formula	space group	case	theory	strain energy [meV per atom]	avg. in-plane stress (+ = tension) [GPa]
InGaPAs	Cm	-3% biaxial strain in the (001) plane	GGA-PBE	16.52	-3.582